Mg2SCl2 (space group P-3m1); HSE06+D3(BJ) (remark: doubtful); m_h* (harmonic average over directions) 0.634 mₑ
ZrO2 (space group P42/nmc), -1% biaxial strain in the (100) plane; PET-MAD-S 1.6 (machine-learned potential); directionally averaged lattice thermal conductivity κ_L at 300 K 5.710 W/m·K; κ_lat ⊥ c at 300 K 6.285 W/m·K; c-axis phonon thermal conductivity κ_ph at T = 300 K 4.559 W/m·K; Tr(κ_L)/3 at 300 K with zero isotopic mass variance 5.731 W/m·K; vs experiment: unstrained ZrO2 (tetragonal (Y-TZP), P42/nmc): thermal conductivity = 3 W/(m K) (ceramic, yttria-stabilised); unstrained ZrO2 (tetragonal, P42/nmc): thermal conductivity = 2.5 W/(m K) (ceramic, 293 K, Y2O3-stabilised (Y-TZP))